crystal & symmetry & case & theory & remark & result \\
\hline
CH₃CH₂CH₃* dissociating to CH₃CH₂CH₂* + H* on Al/Cu-terminated θ-CuAl₂(101) & - & - & rev-vdW-DF2 & this method missed its lab check & transition-state energy relative to the adsorbed reactant 1.59 eV; apparent activation energy relative to the gas-phase reactant 1.31 eV \\
amorphous In-Ga-O with In:Ga = 3:1 & - & O atom (of a hydroxyl; neighbours In at 2.18 Å (which has 6 O), In at 2.20 Å (5 O), In at 2.33 Å (6 O); H at 0.971 Å; 0.97 Å from the defect) at interstitial H (charge +1; as a hydroxyl; nearest metals In at 2.7 Å, In at 2.7 Å, In at 2.8 Å, Ga at 3.1 Å and In at 3.5 Å) & r²SCAN & not checked against measurements; a learned potential made the glass; without the cell's charged background, about 0.2 eV higher per unit of positive charge; with the core hole its sign may differ & initial-state O 1s core-level binding energy shift relative to the O average in the defect-free film 1.32 eV; O 1s binding energy shift in the initial-state approximation, relative to the same atom without the defect 1.70 eV \\
cubic yttrium oxide & - & Ge-N pair (GeY–NO), charge +3, spin 1/2, on the Y site with 6 O at a mean 2.28 Å, about C1 symmetry, nucleus: Y with 6 O at 2.18 to 2.42 Å, 3.3 Å from the atom with the most spin & HSE06 & - & spin density integrated over the atom's Voronoi cell 0.005 electrons; spin-up minus spin-down s occupation in the atom's PAW sphere 0.001 electrons; local p-channel spin population (PAW-sphere projection) 0.005 electrons; d contribution to the site's PAW-sphere spin magnetisation 0.003 electrons; f-electron spin density integrated over the atomic PAW sphere 0.002 electrons \\
reaction Rh(CH2CHCH2)(CO)2* → Rh(CH2CHCH)(CO)2* + H* on Si-terminated MnP-type RhSi(011) (axes b < a < c) precovered with 3.8 CH2CHCH2 per nm² & - & 1.58 nm² cell & harmonic transition-state theory on rev-vdW-DF2 & this method missed its lab check on clean surfaces' barriers; the layer has a lower arrangement that the search missed; the barrier may be far too high, as the path may not begin at the reactant's lowest pose; the barrier may be too low, as DFT didn't follow the whole path; may be too fast, as any rise to the separated fragments isn't counted & 200 °C forward rate constant, log10(k/s⁻¹) 2.2; 300 °C forward rate constant, log10(k/s⁻¹) 4.4; 400 °C forward rate constant, log10(k/s⁻¹) 6.0 \\
bilayer of GaSe-type Ga2SSe (S-Ga-Ga-Se from the bottom) on SnS2 in AbC CbbC stacking & - & sites lettered from the bottom, anions in capitals, strained to a common lattice & HSE06-D3(BJ) on r²SCAN+rVV10 geometries & not checked against measurements; sensitive to the layer spacing, which this method didn't relax & energy relative to AbC AccA stacking 101.09 meV per unit cell \\
amorphous mixed oxide of indium, gallium and zinc in the atomic proportions 1:4:1 & - & O atom (bonded to 2 Ga and 1 Zn at 1.85 to 1.94 Å), defect-free, quenched sample 8 & r²SCAN with semicore states & such values missed their lab check; a learned potential made the glass & nuclear quadrupole coupling constant C_Q of ¹⁷O 4.61 MHz \\
amorphous Ga-Zn oxide (Ga:Zn = 2:1) & - & Zn atom (bonded to 4 O; to 5 O without the defect; 2.36 Å from the defect) at an O vacancy holding one H (charge +1; as H on metal; the missing O was bonded to 2 Ga and 2 Zn; nearest metals Ga at 2.2 Å, Zn at 2.4 Å, Ga at 2.4 Å, Zn at 2.6 Å and Ga at 3.5 Å) & r²SCAN & such values missed their lab check; a learned potential made the glass & ⁶⁷Zn C_Q -23.2 MHz; EFG asymmetry parameter η 0.09 \\
amorphous Ga-Zn oxide (Ga:Zn = 1:2) & - & O atom (bonded to 2 Ga and 1 Zn at 1.84 to 1.95 Å) (the higher in coupling of 2 such), defect-free, quenched sample 4 & LAK on r²SCAN geometries & such values missed their lab check; a learned potential made the glass & nuclear quadrupole coupling constant C_Q of ¹⁷O 5.84 MHz \\
O vacancy with one H inside, in amorphous InYO (cation ratio In:Y = 5:1) & - & mean over sites, Fermi level at the conduction band minimum, against ½O2 and ½H2 & HISS & a learned potential made the glass; not checked against measurements & defect formation energy, q = +1 3.85 eV \\
gaseous CrCp(NH2) & - & name: amido(cyclopentadienyl)chromium & ωB97M-V//ωB97X-D3(BJ) & not checked against measurements & ionization energy without geometry relaxation 6.97 eV; AIE 6.62 eV; adiabatic electron affinity (AEA) 0.26 eV; VDE (anion) 1.10 eV \\
AlN(101̄0) with 1 ML of OH on Al and 1 ML of H on N (1 ML = one per top-layer atom of that element) & - & intact adsorbed WF6, coverage 1.08 per nm² & r²SCAN on r²SCAN+rVV10 geometries & the surface is metastable, as it has a lower form; partly dissociated, with a bond stretched by over 18%; at best metastable, as a reacted form is lower; a bond of the surface opens & adsorbate-induced VL shift vs. the surface before adsorption 0.79 eV \\
amorphous Si₃N₄ substrate covered with NH₂ at 4.3 per nm² and NH at 4.3 per nm² & - & etch step (*N)3SiF + HCl(g) → (*N)2SiClF + *NH (HCl breaking the Si-N back bond), at the Si that starts bonded to F at 1.61, N at 1.74, N at 1.74 and N at 1.75 Å, whose 1.74 Å bond breaks, 1.16 nm² cell & HSE06-D3(BJ)//r²SCAN+rVV10 with a CCSD(T) cluster correction & r2SCAN+rVV10 missed its lab check on barriers; a higher saddle may lie on the way; its edge-sharing tetrahedra may be unusually reactive; one patch of a glass that a learned potential made; one site of one small amorphous model; the saddle covers only a later part of the step; the saddle covers only part of the step; the surface is metastable, as it has a lower form & reverse barrier 1.87 eV \\
hexagonal La2O3 & P-3m1 & C on La's site, net spin 2 μB at charge -3 and 1 μB at charge -4 & HSE06 & the same atoms are lower as another defect & transition level ε(3-/4-) measured from the VBM 4.27 eV; transition level ε(3-/4-) measured down from the CBM 0.97 eV \\
amorphous mixed oxide of indium, gallium and zinc in the atomic proportions 3:2:1 & - & In atom (neighbours O at 2.06, 2.13, 2.25 and 2.54 Å; H at 1.71 Å; nearest metal Zn at 3.05 Å; 1.71 Å from the defect) at an O vacancy with one H 2.8 Å away (charge -1; as H on metal; the missing O was bonded to 4 In; the metals nearest to the vacant site are In at 1.7 Å, In at 2.0 Å, In at 2.2 Å, In at 2.4 Å and Ga at 3.4 Å) & LAK on r²SCAN geometries & such values missed their lab check, which had only other elements; a learned potential made the glass; it may ionize in a larger cell; metals trap two of the electrons, and in HSE06 such forms are almost never as stable as charge +1 & ¹¹⁵In nuclear quadrupole coupling constant (C_Q) -519 MHz; EFG asymmetry parameter η 0.36 \\
GaN(0001) with F at three quarters of a monolayer relative to top Ga, after HF adsorption of 7.6 per nm² & - & removal of one surface atom as GaF3(g), 1.05 nm² cell & rev-vdW-DF2//r²SCAN+rVV10 & not checked against measurements; a rebuilt layer, which a real surface needn't reach; an upper bound; the polar slab has an unscreened field & energy of removal at the most favourable site found, using surface ligands where any are needed 2.05 eV \\
SiH₂Cl₂* → SiH₂Cl* + Cl* on Br-precovered, Si-terminated NbSi₂(101̄2) (6.5 Br/nm²) & - & 1.53 nm² cell & rev-vdW-DF2 & this method missed its lab check on clean surfaces' barriers; the surface itself rearranges; the layer rearranges into a higher form than its reference, and a lower one may exist; only an estimate, as no saddle converged; it binds differently on the clean surface & ΔE_TS relative to the clean surface (gas-phase reference for both) 1.53 eV \\